First-principles data

- K3Na2AgTe3 [Amm2, No. 38]: DFT (PBEsol) electron effective mass m* 0.15 m0